First-principles data

Compound  Symmetry  Functional  Remark  Result
monoclinic B4 Ni1 W3  No. 8  PET-OMat-S (machine-learned potential)  -  Debye temperature from elastic constants 476.0 K
monoclinic H4 Lu4 S2 Se1 Te1  No. 12  GGA-PBEsol  doubtful  electron effective mass 0.45 m_e